DFT results

r²SCAN run on Sc6Ir5Cu [Cmmm] finished: Sc 3d projected DOS at the Fermi level (states/eV per Sc atom) = 0.33, Ir 5d projected DOS at the Fermi level (states/eV per Ir atom) = 0.25, Cu 3d projected DOS at the Fermi level (states/eV per Cu atom) = 0.19
r²SCAN run on Hf2ZrRu [P4/mmm] finished: Hf 5d projected DOS at the Fermi level (states/eV per Hf atom) = 0.75, Zr 4d projected DOS at the Fermi level (states/eV per Zr atom) = 0.99, Ru 4d projected DOS at the Fermi level (states/eV per Ru atom) = 0.33
r²SCAN run on Ca2PdAs [P21/m] finished: Ca 3d projected DOS at the Fermi level (states/eV per Ca atom) = 0.37, Pd 4d projected DOS at the Fermi level (states/eV per Pd atom) = 0.20, As 4s projected DOS at the Fermi level (states/eV per As atom) = 0.035, As 4p projected DOS at the Fermi level (states/eV per As atom) = 0.60
r²SCAN run on Ta2V4W5 [P-1] finished: Ta 5d projected DOS at the Fermi level (states/eV per Ta atom) = 0.70, V 3d projected DOS at the Fermi level (states/eV per V atom) = 1.24, W 5d projected DOS at the Fermi level (states/eV per W atom) = 0.42